Calculated properties

the reaction CH3OH* → CH3* + OH* on Mo(110) precovered with 5.3 Cl per nm², 1.12 nm² cell | optB88-vdW//rev-vdW-DF2 (remark: the same calculation in rev-vdW-DF2 missed its lab check on clean surfaces' barriers; the layer rearranges into a higher form than its reference, and a lower one may exist; a structure isn't fully relaxed; a lower path, on which other bonds change too, may exist) | reverse activation energy relative to the separately adsorbed products 2.39 eV
reaction Si₃H₈* → SiH₃SiHSiH₃* + H* on Ni-terminated δ-Ni₂Si(100) (axes b < a < c) precovered with 2.9 CH₂CHCH₂ per nm², supercell area of 1.05 nm² | RPBE//rev-vdW-DF2 (remark: the layer rearranges into a higher form than its reference, and a lower one may exist; an adsorbate has partly split; an adsorbed state may be short-lived) | reverse activation energy relative to the separately adsorbed products 0.34 eV